{"compound": "GdY3RuI5", "space_group": "P1", "method": "r²SCAN", "mass density [g/cc]": 5.48, "formation energy ΔEcp relative to the most competing phases [meV/atom]": 27, "cohesive energy [eV per atom]": 4.14}
{"compound": "MoGeBi", "space_group": "I4/mmm", "method": "r²SCAN+rVV10", "mass density [g/cc]": 9.67, "formation energy ΔEcp relative to the most competing phases [meV/atom]": 221, "cohesive energy [eV per atom]": 4.10, "N(EF) [per eV per atom]": 0.43}
{"compound": "FeBeSi", "space_group": "P4/nmm", "method": "r²SCAN", "mass density [g/cc]": 5.20, "formation energy ΔEcp relative to the most competing phases [meV/atom]": 159, "cohesive energy [eV per atom]": 4.49, "experiment": "FeBeSi (Γ): density 5.13 g/cm³"}
{"compound": "NaNiMn12Fe3W6O36", "space_group": "P1", "method": "r²SCAN+U", "mass density [g/cc]": 6.13, "formation energy ΔEcp relative to the most competing phases [meV/atom]": 82}
{"compound": "Cu3VS3", "space_group": "P1", "method": "r²SCAN+rVV10", "mass density [g/cc]": 5.08, "formation energy ΔEcp relative to the most competing phases [meV/atom]": 128, "cohesive energy [eV per atom]": 4.33, "N(EF) [per eV per atom]": 0.16}
{"compound": "Co3Rh4Pt", "space_group": "P6_3/mmc", "method": "r²SCAN", "mass density [g/cc]": 12.36, "cohesive energy [eV per atom]": 5.21, "N(EF) [per eV per atom]": 0.841}
{"compound": "Mg3MnScN4", "space_group": "I-4m2", "method": "r²SCAN", "mass density [g/cc]": 2.96, "formation energy ΔEcp relative to the most competing phases [meV/atom]": 272, "cohesive energy [eV per atom]": 4.39}
{"compound": "BaLu2S4", "space_group": "Pnma", "method": "r²SCAN", "mass density [g/cc]": 5.93, "formation energy ΔEcp relative to the most competing phases [meV/atom]": -76, "cohesive energy [eV per atom]": 5.65, "experiment": "density 5.99 g/cm³ (CaFe2O4 type, X-ray density)"}
{"compound": "ZrTaVO7", "space_group": "P2_1/m", "method": "r²SCAN+rVV10", "mass density [g/cc]": 5.02, "cohesive energy [eV per atom]": 6.99}
{"compound": "Bi4Se5", "space_group": "P-3m1", "method": "r²SCAN", "mass density [g/cc]": 7.39, "formation energy ΔEcp relative to the most competing phases [meV/atom]": 3, "cohesive energy [eV per atom]": 2.81, "N(EF) [per eV per atom]": 0.03}
{"compound": "IrIBr2", "space_group": "C2/m", "system": "non-spin-polarized", "method": "r²SCAN+rVV10", "mass density [g/cc]": 6.97, "cohesive energy [eV per atom]": 3.31}
{"compound": "Ta5Sn4", "space_group": "P4/m", "method": "r²SCAN", "mass density [g/cc]": 12.31, "cohesive energy [eV per atom]": 5.71, "N(EF) [per eV per atom]": 0.545}
{"compound": "SrCoO2F", "space_group": "P-1", "method": "r²SCAN+U", "mass density [g/cc]": 5.09, "formation energy ΔEcp relative to the most competing phases [meV/atom]": 53}
{"compound": "CrRu4Ga2Al", "space_group": "I4_1/amd", "method": "r²SCAN", "mass density [g/cc]": 9.66, "formation energy ΔEcp relative to the most competing phases [meV/atom]": 0, "cohesive energy [eV per atom]": 5.11, "N(EF) [per eV per atom]": 0.95}
{"compound": "Ca2PtHgAs2", "space_group": "Pmmn", "method": "r²SCAN+rVV10", "mass density [g/cc]": 7.66, "cohesive energy [eV per atom]": 3.85, "N(EF) [per eV per atom]": 0.029}
{"compound": "ScGe3As5", "space_group": "P3m1", "method": "r²SCAN+rVV10", "mass density [g/cc]": 5.05, "formation energy ΔEcp relative to the most competing phases [meV/atom]": 196, "cohesive energy [eV per atom]": 3.73, "N(EF) [per eV per atom]": 0.23}
{"compound": "MgRu", "space_group": "P6_3/mmc", "method": "r²SCAN", "mass density [g/cc]": 6.05, "formation energy ΔEcp relative to the most competing phases [meV/atom]": 289, "cohesive energy [eV per atom]": 3.83, "N(EF) [per eV per atom]": 0.65}
{"compound": "AgNbSiS4", "space_group": "P2/m", "method": "r²SCAN+rVV10", "mass density [g/cc]": 4.13, "formation energy ΔEcp relative to the most competing phases [meV/atom]": 54, "cohesive energy [eV per atom]": 4.68, "N(EF) [per eV per atom]": 0.18}
{"compound": "Sn2GeO4", "space_group": "P4_2/mbc", "method": "r²SCAN+rVV10", "mass density [g/cc]": 6.12, "formation energy ΔEcp relative to the most competing phases [meV/atom]": 68, "cohesive energy [eV per atom]": 4.80}
{"compound": "YSi2N3", "space_group": "Pnna", "method": "r²SCAN", "mass density [g/cc]": 4.04, "formation energy ΔEcp relative to the most competing phases [meV/atom]": 77, "cohesive energy [eV per atom]": 6.01}
{"compound": "PdGa2O5", "space_group": "C2/m", "method": "r²SCAN", "mass density [g/cc]": 5.94, "formation energy ΔEcp relative to the most competing phases [meV/atom]": 16, "cohesive energy [eV per atom]": 4.45}
{"compound": "Nb3N", "space_group": "Cmcm", "method": "r²SCAN", "mass density [g/cc]": 7.99, "formation energy ΔEcp relative to the most competing phases [meV/atom]": 218, "cohesive energy [eV per atom]": 6.59, "N(EF) [per eV per atom]": 0.63}
{"compound": "MgSnAsP", "space_group": "I2_12_12_1", "method": "r²SCAN+rVV10", "mass density [g/cc]": 3.97, "formation energy ΔEcp relative to the most competing phases [meV/atom]": 3, "cohesive energy [eV per atom]": 3.37}
{"compound": "Y5C", "space_group": "P6_3/mmc", "method": "r²SCAN", "mass density [g/cc]": 4.45, "formation energy ΔEcp relative to the most competing phases [meV/atom]": 10, "cohesive energy [eV per atom]": 4.90, "N(EF) [per eV per atom]": 0.50}
{"compound": "FeCo4Pt2Ga", "space_group": "Amm2", "method": "r²SCAN", "mass density [g/cc]": 12.36, "formation energy ΔEcp relative to the most competing phases [meV/atom]": 117, "cohesive energy [eV per atom]": 4.89, "N(EF) [per eV per atom]": 0.79}
{"compound": "Pt3P4", "space_group": "P21/c", "method": "r²SCAN+rVV10", "mass density [g/cc]": 10.68, "formation energy ΔEcp relative to the most competing phases [meV/atom]": 69, "cohesive energy [eV per atom]": 5.29, "N(EF) [per eV per atom]": 0.18}
{"compound": "VFe2Ni9", "space_group": "P-3m1", "method": "r²SCAN", "mass density [g/cc]": 8.80, "formation energy ΔEcp relative to the most competing phases [meV/atom]": 36, "cohesive energy [eV per atom]": 4.78, "N(EF) [per eV per atom]": 0.52}
{"compound": "CoPdAs", "space_group": "P-62m", "method": "r²SCAN", "mass density [g/cc]": 9.94, "formation energy ΔEcp relative to the most competing phases [meV/atom]": 85, "cohesive energy [eV per atom]": 4.09, "N(EF) [per eV per atom]": 0.30}
{"compound": "Mo7C2", "space_group": "P2_1", "method": "r²SCAN", "mass density [g/cc]": 9.43, "formation energy ΔEcp relative to the most competing phases [meV/atom]": 138, "cohesive energy [eV per atom]": 6.02, "N(EF) [per eV per atom]": 0.59}
{"compound": "half-Heusler MnNiSb", "space_group": "F-43m", "method": "r²SCAN", "mass density [g/cc]": 7.65, "cohesive energy [eV per atom]": 3.86, "N(EF) [per eV per atom]": 0.292, "experiment": "density 7530 kg/m³ (C1_b half-Heusler)"}
{"compound": "Au2Ga2SiO4", "space_group": "P1", "method": "r²SCAN", "mass density [g/cc]": 8.12, "formation energy ΔEcp relative to the most competing phases [meV/atom]": 61, "cohesive energy [eV per atom]": 4.93, "N(EF) [per eV per atom]": 0.08}
{"compound": "Cu2Au4O3", "space_group": "P4_2/nnm", "method": "r²SCAN", "mass density [g/cc]": 11.20, "formation energy ΔEcp relative to the most competing phases [meV/atom]": 250, "cohesive energy [eV per atom]": 3.47}